DFT results

Task: estimate the HSE06-D3(BJ) on r2SCAN+rVV10 geometries result for a parallel bilayer of MgBr2 on GaSe in AbbA AbC stacking (sites lettered from the bottom, anions in capitals, strained to a common lattice) (remark: not checked against measurements).
Answer: potential step ΔV (upper minus lower vacuum) 31.5 mV

Task: estimate the rev-vdW-DF2 result for an antiparallel bilayer of GaSe-type AlSe on ZrS2 in AbC AccA stacking (sites lettered from the bottom, anions in capitals, strained to a common lattice) (remark: not checked against measurements).
Answer: potential step ΔV (upper minus lower vacuum) 96.4 mV, rigid-layer shear mode frequency 17.5 cm-1 and wavenumber of the rigid-layer breathing mode 36.3 cm-1

Task: estimate the optB86b-vdW result for a bilayer of GaSe-type Ga2SSe (Se-Ga-Ga-S from the bottom) on ZrS2 midway between AbC AccA and AbC BaaB stacking (stacking listed bottom to top, anions in uppercase, layers strained to a common in-plane lattice constant) (remark: not checked against measurements).
Answer: potential step ΔV (upper minus lower vacuum) -169.0 mV

Q: What does HSE06-D3(BJ) on r2SCAN+rVV10 geometries give for a 6-layer stack of BN in Ab Ca Bc Ca Ab Bc stacking (anion positions in capital letters, lowest atomic plane first) (remark: not checked against measurements)?
A: The potential step ΔV (upper minus lower vacuum) is 118.8 mV and the 2D electric polarization along the upward surface normal is 1.052 pC/m.

Q: What does optB86b-vdW give for a bilayer of GaSe-type GaInS2 (S-In-Ga-S from the bottom) on HfSe2 midway between AbC AccA and AbC BaaB stacking (stacking listed bottom to top, anions in uppercase, layers strained to a common in-plane lattice constant) (remark: not checked against measurements)?
A: The potential step ΔV (upper minus lower vacuum) is 317.2 mV.

Task: estimate the HSE06-D3(BJ) on r2SCAN+rVV10 geometries result for an antiparallel bilayer of CdI2-type ZnBr2 on ZrSe2 midway between AbC AcB and AbC BaC stacking (stacking listed bottom to top, anions in uppercase, layers strained to a common in-plane lattice constant) (remark: not checked against measurements).
Answer: potential step ΔV (upper minus lower vacuum) 72.3 mV

Task: estimate the optB86b-vdW result for a Janus WSSe homobilayer with atomic sequence S-W-Se-Se-W-S and stacking sequence AbA BcB from bottom to top (with -4% biaxial strain applied, stacking notation starts at the bottom, capitals mark anions) (remark: not checked against measurements).
Answer: potential step ΔV (upper minus lower vacuum) -20.6 mV, rigid-layer shear mode frequency 14.1 cm-1, wavenumber of the rigid-layer breathing mode 26.1 cm-1, K-point splitting of the top two valence bands 29 meV and electrostatic potential offset Δφ of the upper layer relative to the lower (averaged over atomic positions) -17.9 mV

Task: estimate the HSE06-D3(BJ) on r2SCAN+rVV10 geometries result for SnSSe on GaSe with the S plane at the interface (S-Sn-Se upward), AbbA AcB stacking (stacking listed bottom to top, anions in uppercase, layers strained to a common in-plane lattice constant) (remark: not checked against measurements).
Answer: potential step ΔV (upper minus lower vacuum) 318.7 mV

Task: estimate the HSE06-D3(BJ) on r2SCAN+rVV10 geometries result for an antiparallel bilayer of GaSe-type InS on ZrSe2 in AbC BaaB stacking (sites lettered from the bottom, anions in capitals, strained to a common lattice) (remark: not checked against measurements).
Answer: potential step ΔV (upper minus lower vacuum) -54.4 mV

Q: What does HSE06-D3(BJ) on r2SCAN+rVV10 geometries give for an antiparallel bilayer of CdCl2 in AbC AcB stacking (sites lettered from the bottom, anions in capitals) (remark: not checked against measurements)?
A: The potential step ΔV (upper minus lower vacuum) is -14.4 mV.

Q: What does rev-vdW-DF2 give for a SnSe2-supported SnSSe layer (S-Sn-Se bottom to top) in AbC AbC registry (stacking listed bottom to top, anions in uppercase, layers strained to a common in-plane lattice constant) (remark: not checked against measurements)?
A: The potential step ΔV (upper minus lower vacuum) is 163.8 mV, the rigid-layer shear mode frequency is 20.4 cm-1 and the wavenumber of the rigid-layer breathing mode is 27.7 cm-1.

Q: What does optB86b-vdW give for a bilayer of PtSSe (Se-Pt-S from the bottom) on GaS midway between AbbA BcA and AbbA CaB stacking (stacking listed bottom to top, anions in uppercase, layers strained to a common in-plane lattice constant) (remark: not checked against measurements)?
A: The potential step ΔV (upper minus lower vacuum) is -814.3 mV.

Task: estimate the optB86b-vdW result for a bilayer of BiTeBr (Br-Bi-Te from the bottom) on BiTeBr (Te-Bi-Br from the bottom) in AbC AcB stacking (anion positions in capital letters, lowest atomic plane first) (remark: not checked against measurements).
Answer: potential step ΔV (upper minus lower vacuum) -8.7 mV, rigid-layer shear mode frequency 12.0 cm-1, wavenumber of the rigid-layer breathing mode 21.5 cm-1 and electrostatic potential offset Δφ of the upper layer relative to the lower (averaged over atomic positions) -10.2 mV

Task: estimate the HSE06-D3(BJ) on r2SCAN+rVV10 geometries result for a bilayer of H-MoSTe (S-Mo-Te from the bottom) in AbA AcA stacking (sites lettered from the bottom, anions in capitals) (remark: not checked against measurements; rough, as the gap is nearly or fully closed).
Answer: potential step ΔV (upper minus lower vacuum) 3030.0 mV

Q: What does HSE06-D3(BJ) on r2SCAN+rVV10 geometries give for a bilayer of GaSe-type Ga2SSe (Se-Ga-Ga-S from the bottom) on GaSe in AbbA AbbA stacking (stacking listed bottom to top, anions in uppercase, layers strained to a common in-plane lattice constant) (remark: not checked against measurements)?
A: The potential step ΔV (upper minus lower vacuum) is -215.4 mV.

Q: What does optB86b-vdW give for a bilayer of GaSe-type Ga2SSe (Se-Ga-Ga-S from the bottom) on GaS midway between AbbA BaaB and AbbA CbbC stacking (stacking listed bottom to top, anions in uppercase, layers strained to a common in-plane lattice constant) (remark: not checked against measurements)?
A: The potential step ΔV (upper minus lower vacuum) is -245.1 mV.

Q: What does HSE06-D3(BJ) on r2SCAN+rVV10 geometries give for the bilayer with SnS2 below and PtSSe above, AbC AcB stacking, PtSSe layered Se-Pt-S from the bottom (stacking listed bottom to top, anions in uppercase, layers strained to a common in-plane lattice constant) (remark: not checked against measurements)?
A: The potential step ΔV (upper minus lower vacuum) is -756.1 mV.

Task: estimate the HSE06-D3(BJ) on r2SCAN+rVV10 geometries result for a PtSe2-supported PtSSe layer (S-Pt-Se bottom to top) in AbC AbC registry (stacking listed bottom to top, anions in uppercase, layers strained to a common in-plane lattice constant) (remark: not checked against measurements).
Answer: potential step ΔV (upper minus lower vacuum) 581.1 mV

Task: estimate the optB86b-vdW result for a SnS2-supported ZrSSe layer (S-Zr-Se bottom to top) in AbC AbC registry (stacking listed bottom to top, anions in uppercase, layers strained to a common in-plane lattice constant) (remark: not checked against measurements).
Answer: potential step ΔV (upper minus lower vacuum) 41.7 mV, rigid-layer shear mode frequency 19.1 cm-1 and wavenumber of the rigid-layer breathing mode 34.8 cm-1

Q: What does HSE06-D3(BJ) on r2SCAN+rVV10 geometries give for the HfSSe/HfSe2 heterobilayer (HfSSe on top, ordered Se-Hf-S from the bottom) at the midpoint between the AbC AbC and AbC BcA stackings (stacking listed bottom to top, anions in uppercase, layers strained to a common in-plane lattice constant) (remark: not checked against measurements)?
A: The potential step ΔV (upper minus lower vacuum) is 63.6 mV.

Q: What does rev-vdW-DF2 give for a heterobilayer of HfSSe over GaSe, AbbA BcA stacked, with the HfSSe layer's S, Hf and Se planes in that order going up (stacking listed bottom to top, anions in uppercase, layers strained to a common in-plane lattice constant) (remark: not checked against measurements)?
A: The potential step ΔV (upper minus lower vacuum) is -55.9 mV, the rigid-layer shear mode frequency is 13.4 cm-1 and the wavenumber of the rigid-layer breathing mode is 27.5 cm-1.

Q: What does HSE06-D3(BJ) on r2SCAN+rVV10 geometries give for a bilayer of GaSe-type GaInSe2 (Se-In-Ga-Se from the bottom) on ZrSe2 midway between AbC AccA and AbC BaaB stacking (stacking listed bottom to top, anions in uppercase, layers strained to a common in-plane lattice constant) (remark: not checked against measurements)?
A: The potential step ΔV (upper minus lower vacuum) is 299.3 mV.

Q: What does rev-vdW-DF2 give for a bilayer of GaSe-type Ga2SeTe (Se-Ga-Ga-Te from the bottom) on ZrSe2 in AbC CbbC stacking (stacking listed bottom to top, anions in uppercase, layers strained to a common in-plane lattice constant) (remark: not checked against measurements; rough, as the gap is nearly or fully closed)?
A: The potential step ΔV (upper minus lower vacuum) is 507.3 mV.

Q: What does optB86b-vdW give for the bilayer with PtSe2 below and ZrSSe above, AbC CaB stacking, ZrSSe layered S-Zr-Se from the bottom (stacking listed bottom to top, anions in uppercase, layers strained to a common in-plane lattice constant) (remark: not checked against measurements)?
A: The potential step ΔV (upper minus lower vacuum) is -176.3 mV.

Task: estimate the rev-vdW-DF2 result for a bilayer of GaSe-type Ga2SSe (Se-Ga-Ga-S from the bottom) on PtSe2 in AbC CaaC stacking (stacking listed bottom to top, anions in uppercase, layers strained to a common in-plane lattice constant) (remark: not checked against measurements).
Answer: potential step ΔV (upper minus lower vacuum) -165.0 mV

Q: What does rev-vdW-DF2 give for a bilayer of GaSe-type GaInS2 (S-Ga-In-S from the bottom) on PtSe2 in AbC CbbC stacking (sites lettered from the bottom, anions in capitals, strained to a common lattice) (remark: not checked against measurements)?
A: The potential step ΔV (upper minus lower vacuum) is -280.0 mV.

Q: What does HSE06-D3(BJ) on r2SCAN+rVV10 geometries give for parallel-stacked bilayer H-WTe2 (AbA BcB) (anion positions in capital letters, lowest atomic plane first) (remark: not checked against measurements)?
A: The potential step ΔV (upper minus lower vacuum) is -48.7 mV.

Q: What does HSE06-D3(BJ) on r2SCAN+rVV10 geometries give for 6-layer WS2 stacked AbA BcB AbA BcB CaC BcB from bottom to top (anion positions in capital letters, lowest atomic plane first) (remark: not checked against measurements)?
A: The potential step ΔV (upper minus lower vacuum) is -49.7 mV and the 2D electric polarization along the upward surface normal is -0.440 pC/m.